{"compound": "AgBS2", "space_group": "#12", "method": "LDA", "volume [A^3/atom]": 16.9}
{"compound": "CrRh4", "space_group": "#139", "method": "MACE-MPA-0 (machine-learned potential)", "elastic stiffness constant C44 [GPa]": 156.1, "Poisson's ratio (Hill)": 0.275, "vL (polycrystal) [km s⁻¹]": 6.186, "polycrystalline transverse sound velocity [km s⁻¹]": 3.446, "Debye temperature from elastic wave velocities [K]": 475.8}
{"compound": "Ru2Al3", "space_group": "I4/mmm", "system": "+2% uniaxial strain along [100]", "method": "GGA-PBEsol", "frequency of the lowest Γ-point optical mode (negative values denote imaginary frequencies) [cm-1]": 141.3}
{"compound": "Sn2SSeTe2", "space_group": "#156", "method": "r2SCAN+D3(BJ)", "frequency of the lowest Γ-point optical mode (negative values denote imaginary frequencies) [cm-1]": 24.26}
{"compound": "MgSiO3", "space_group": "#155", "system": "at p = 8 GPa", "method": "r²SCAN", "unit-cell edge length a [Å]": 4.782, "unit cell dimension c [Å]": 12.65, "theoretical density [g/cc]": 3.992, "mean nearest-neighbor separation [Å]": 1.819, "minimum distance from Mg to its nearest neighbors [Å]": 1.912, "maximum distance from Mg to its first-shell neighbors [Å]": 2.128, "experimental value": "MgSiO3 (high clinoenstatite (triclinic)) at ambient pressure: density 3.075 g/cm³ (298 K)"}
{"compound": "Ti2CN", "space_group": "P3m1", "method": "N12", "theoretical electronic band gap [eV]": 0.00}
{"compound": "BaLaTi2O5", "space_group": "#123", "method": "r2SCAN+D3(BJ)-ATM", "volume [A^3/atom]": 13.4}
{"compound": "TiTe2", "space_group": "P63/mmc", "method": "LDA", "remark": "without LO-TO splitting", "top zone-centre optical mode [cm-1]": 282}